Simulation summary

## alpha-cristobalite SiO2 (101) surface bearing 4.9 F per square nanometre, ligand transfer F* + B(CH3)3 → CH3* + BF(CH3)2, which hands CH3 to a top Si atom (originally bonded to 3 O and 1 F), 1.63 nm² surface cell
HSE06-D3(BJ)//r2SCAN+rVV10 results
remark: r2SCAN+rVV10 missed its lab check on barriers
activation energy from the adsorbed state: 1.84 eV
transition state energy with respect to the separated reactants: 1.52 eV
activation energy of the reverse reaction, measured from the adsorbed products: 2.13 eV
effective barrier including desorption, defined as the largest rise from any state to a later state: 1.84 eV